Q: What does GGA-PBE give for GaAlO3 (space group R3m) ((11-20) plane strained biaxially by -0.8%)?
A: The hole effective mass (harmonic mean over directions) is 0.810 m_0, the elastic strain energy is 1.286 meV atom⁻¹ and the average in-plane normal stress (+ tensile, − compressive) is -2.622 GPa.

In the lab, Ag2Se (P212121) shows a hole mass of 0.54 m_e.
Q: What does LDA give for Ag2Se (space group Pn-3m)?
A: The hole effective mass (harmonic mean over directions) is 0.631 m_0, the elastic stiffness c11 is 50.30 GPa, the elastic stiffness c12 is 51.99 GPa and the elastic stiffness c44 is -3.40 GPa.

Task: estimate the GGA-PBE result for Sr3Ti2HfO9 (space group P4/mmm).
Answer: hole effective mass (harmonic mean over directions) 1.443 m_0

Q: What does PBEsol+U give for PbZnTe2 (space group P-4m2) (remark: doubtful: the gap is so narrow that the bands may be inverted)?
A: The hole effective mass (harmonic mean over directions) is 0.377 m_0.

Task: estimate the GGA-PBE result for SrPbTiSnO6 (space group P4mm) (on the lattice of BaSrTiSnO6) (remark: doubtful).
Answer: hole effective mass (harmonic mean over directions) 1.488 m_0

Task: estimate the GGA-PBEsol result for NaBiTiSnO6 (space group R3).
Answer: hole effective mass (harmonic mean over directions) 1.475 m_0

Task: estimate the SCAN result for Na3NbO8 (space group I-42m) (remark: doubtful).
Answer: hole effective mass (harmonic mean over directions) 5.164 m_0

Task: estimate the LAK result for TiSn3O8 (space group I-42m).
Answer: hole effective mass (harmonic mean over directions) 2.069 m_0

Task: estimate the PBE+D3 result for Ga2SbBr (space group Cm).
Answer: hole effective mass (harmonic mean over directions) 0.720 m_0

Task: estimate the r²SCAN result for LaCuOS (space group P4/nmm).
Answer: hole effective mass (harmonic mean over directions) 0.880 m_0

Q: What does AM05 give for Al2B2N3As (space group Pmm2) (remark: doubtful)?
A: The hole effective mass (harmonic mean over directions) is 0.396 m_0.

Q: What does r²SCAN give for Mg2ZnO3 (space group P-6m2) ((0001) plane strained biaxially by -1%)?
A: The hole effective mass (harmonic mean over directions) is 1.837 m_0, the elastic strain energy is 1.930 meV atom⁻¹ and the average in-plane normal stress (+ tensile, − compressive) is -2.778 GPa.

Task: estimate the mBJ result for BaSrZr2O6 (space group Imm2) (remark: doubtful).
Answer: hole effective mass (harmonic mean over directions) 2.748 m_0

Task: estimate the r2SCAN+D3(BJ) result for paraelectric SbSI (space group Pnma) (remark: doubtful).
Answer: hole effective mass (harmonic mean over directions) 0.617 m_0

Q: What does PBE+D3 give for Sr3AsCl3 (space group Pm-3m) (in the Sr3PCl3 lattice)?
A: The hole effective mass (harmonic mean over directions) is 0.355 m_0.

Q: What does rSCAN give for GeSi2 (space group P-3m1) (+2.4% strain along the [1-100] axis, no transverse cell relaxation)?
A: The hole effective mass (harmonic mean over directions) is 0.168 m_0, the elastic strain energy is 6.697 meV atom⁻¹ and the uniaxial stress (+ tensile, − compressive) is 4.209 GPa.

Q: What does PBE+D3(BJ) give for LiAgF2 (space group R-3m) (uniaxial strain ∥ [1-100]: -3%)?
A: The hole effective mass (harmonic mean over directions) is 1.138 m_0.

Q: What does vdW-DF-cx give for WSTe (space group R3m)?
A: The hole effective mass (harmonic mean over directions) is 0.811 m_0.

Q: What does GGA-PBE give for TiSiC2 (space group P3m1) (remark: doubtful)?
A: The hole effective mass (harmonic mean over directions) is 2.879 m_0.

Q: What does mBJ give for CaPbZr2O6 (space group Pmm2)?
A: The hole effective mass (harmonic mean over directions) is 2.748 m_0.

Q: What does r²SCAN give for RbLuS2 (space group R-3m) (in the CsLuS2 lattice)?
A: The hole effective mass (harmonic mean over directions) is 0.561 m_0.

Q: What does GGA-PBEsol give for Ca3AsPO8 (space group R3m) (uniaxial strain ∥ [11-20]: +2%) (remark: doubtful)?
A: The hole effective mass (harmonic mean over directions) is 2.672 m_0.

Task: estimate the vdW-DF-cx result for Al2BN3 (space group P3m1) (8 GPa).
Answer: hole effective mass (harmonic mean over directions) 0.837 m_0

Q: What does GGA-PBEsol give for WTeMo2O12 (space group Cm) ((001) plane strained biaxially by -1.5%) (remark: doubtful)?
A: The hole effective mass (harmonic mean over directions) is 1.550 m_0 and the elastic strain energy is 8.497 meV atom⁻¹.

Q: What does GGA-PBE give for half-Heusler TiNiSi?
A: The hole effective mass (harmonic mean over directions) is 1.100 m_0, the shear modulus (VRH average) is 92.77 GPa, the E_VRH is 232.4 GPa, the elastic stiffness c11 is 262.8 GPa and the elastic stiffness c12 is 103.3 GPa.

Task: estimate the GGA-PBE result for ScGa2AlO6 (space group Cm) (5 GPa) (remark: doubtful).
Answer: hole effective mass (harmonic mean over directions) 2.356 m_0

Experimentally, GaN (wurtzite, P63mc) has a hole mass of 0.8 m_e (approximate).
Task: estimate the LDA (VWN) result for GaN (space group P63/mmc) (remark: doubtful).
Answer: hole effective mass (harmonic mean over directions) 1.659 m_0

Task: estimate the LDA (VWN) result for Na2LaYO4 (space group C2/m) (-3% strain along the [100] axis, no transverse cell relaxation).
Answer: hole effective mass (harmonic mean over directions) 1.430 m_0

Q: What does r²SCAN give for SnCdSi2O6 (space group C2/c) (remark: doubtful)?
A: The hole effective mass (harmonic mean over directions) is 1.452 m_0.

Task: estimate the GGA-PBE result for ScInGa2O6 (space group Cm) ((001) plane strained biaxially by -1%) (remark: doubtful).
Answer: hole effective mass (harmonic mean over directions) 4.103 m_0

Task: estimate the r²SCAN result for BAl3N4 (space group P3m1).
Answer: hole effective mass (harmonic mean over directions) 0.736 m_0

Task: estimate the LDA result for ordered In0.5Al0.5N (space group R3m) (in the InGaN2 lattice).
Answer: hole effective mass (harmonic mean over directions) 0.300 m_0